{"compound": "melt-quenched amorphous AlN", "system": "O_{N} center, mean over sites, Fermi level at the valence band's top, against O2 molecules and N2 molecules", "method": "HSE06 hybrid DFT", "remark": "this method failed its lab check in oxides; a learned potential made the glass", "E_f (q = +1) [eV]": -4.61}
{"compound": "amorphous ZnSnO3", "system": "O vacancy, mean over sites, Fermi level at the valence band's top, against O2 molecules", "method": "HSE06 hybrid DFT", "remark": "this method failed its lab check; a learned potential made the glass", "E_f (q = +2) [eV]": -2.02, "E_f (q = +1) [eV]": 0.73, "E_f (q = 0) [eV]": 2.92}
{"compound": "melt-quenched amorphous Hf2Si2N2O5", "system": "N_{O} center, mean over sites, Fermi level at the valence band's top, against N2 molecules and O2 molecules", "method": "HSE06 hybrid DFT", "remark": "this method failed its lab check in oxides; a learned potential made the glass", "E_f (q = +1) [eV]": 3.47, "E_f (q = 0) [eV]": 4.80, "E_f (q = -1) [eV]": 5.90}
{"compound": "melt-quenched amorphous TeO2", "system": "K_{i} center, mean over sites, Fermi level at the valence band's top, against bcc K", "method": "r2SCAN meta-GGA", "remark": "the same calculation in HSE06 failed its lab check; a learned potential made the glass", "E_f (q = +1) [eV]": -3.40, "E_f (q = 0) [eV]": -0.98}
{"compound": "melt-quenched amorphous HfSiO4", "system": "Sb_{Si} center, mean over sites, Fermi level at the valence band's top, against rhombohedral Sb and Si", "method": "r2SCAN meta-GGA", "remark": "the same calculation in HSE06 failed its lab check; a learned potential made the glass", "E_f (q = +1) [eV]": 4.20, "E_f (q = 0) [eV]": 6.04, "E_f (q = -1) [eV]": 7.33}
{"compound": "melt-quenched amorphous SrTiO3", "system": "C_{O} center, mean over sites, Fermi level at the valence band's top, against graphite and O2 molecules", "method": "r2SCAN meta-GGA", "remark": "the same calculation in HSE06 failed its lab check; a learned potential made the glass", "E_f (q = +2) [eV]": 3.27, "E_f (q = +1) [eV]": 5.41, "E_f (q = 0) [eV]": 7.91, "E_f (q = -1) [eV]": 10.63, "E_f (q = -2) [eV]": 13.22}
{"compound": "amorphous La2Hf2O7", "system": "Cl on O's site, mean over sites, Fermi level at the valence band's top, against Cl2 molecules and O2 molecules", "method": "HSE06 hybrid DFT", "remark": "this method failed its lab check; a learned potential made the glass; the carrier often lies away from the defect", "E_f (q = 0) [eV]": 3.14, "E_f (q = -1) [eV]": 7.75}
{"compound": "amorphous Si2N2O", "system": "S on N's site, mean over sites, Fermi level at the valence band's top, against orthorhombic S8 and N2 molecules", "method": "r2SCAN meta-GGA", "remark": "the same calculation in HSE06 failed its lab check in oxides; a learned potential made the glass; a lower structure may be missing", "E_f (q = +2) [eV]": 1.99, "E_f (q = +1) [eV]": 1.41, "E_f (q = 0) [eV]": 3.74, "E_f (q = -1) [eV]": 5.52}